Simulation summary

Crystal & Symmetry & Functional & Mixing energy relative to Mg$_2$Ge and Cd$_2$Ge in the Fm$\bar{3}$m structure [meV per atom] \\
\hline
MgCdGe & F-43m & RPA@r2SCAN & -11.78 \\